According to DFT (PBEsol), FeAl2Si (P63/mmc) has a lowest ω_opt(Γ) (< 0 if imaginary) of 149.3 cm-1.
At the DFT-LDA level, hexagonal ScCu2 (P6/mmm, no. 191) shows a volume of 14.4 Å3/atom.
At the DFT (PBEsol) level, orthorhombic Sr2PtO4 (Imma, no. 74) (remark: doubtful) shows an average high-frequency dielectric constant of 5.026, a mean phonon thermal conductivity κph at a temperature of 300 K of 6.240 W m⁻¹ K⁻¹, a mean phonon thermal conductivity κph at 300 K, excluding phonon-isotope scattering of 6.260 W m⁻¹ K⁻¹ and a n∞ (orientational average) of 2.242.
At the HSE12s level, orthorhombic Zr3Ir2NiZnAl2 (Amm2, no. 38) shows a computed energy gap of 0.00 eV.
According to r2SCAN meta-GGA, hexagonal SnFe3Ge2 (P6/mmm, no. 191) (-1.5% axial strain in the [11-20] direction) has a volume of 15.6 Å3/atom.
According to HSE06 hybrid DFT, cubic InAl3Sb4 (P-43m, no. 215) has a computed energy gap of 1.49 eV.
At the BEEF-vdW level, triclinic HfZrTiTeO5 (P1, no. 1) shows a volume of 18.7 Å3/atom.
At the AM05 level, orthorhombic MgCd3Te2S2 (Fmm2, no. 42) shows a volume of 29.4 Å3/atom.